DFT results

[PET-MAD-S 1.6 (machine-learned potential)] Sc4SnGeS2 (space group P2/m), 1 + 1 superlattice (remark: doubtful: it relaxed to a cell whose proportions differ from the given one's by over 8%): formation energy = -1.4 eV per atom
[hybrid DFT (HSE06)] Mg3Cd3S2Te4 (space group Cm): formation energy = -0.9 eV per atom